InGaBP3 (Cm, #8) by DFT-PBEsol => formation enthalpy -0.2 eV/atom
Rb4K8SbAsBi2 (Imm2) by SCAN+rVV10 (remark: doubtful: it includes the strain energy of another functional's geometry) => E_mix (ref. Rb2K4SbBi and Rb2K4AsBi, both P-6m2) -0.306 meV/atom
B2 NiAl (Pm-3m) by vdW-DF => electronic DOS in a window of about ±0.4 eV centered on the Fermi energy 0.439 states/eV per atom
Ti2VFe (P4/mmm, #123) by DFT-r2SCAN => lattice constant a 2.945 Å, unit-cell edge length c 6.411 Å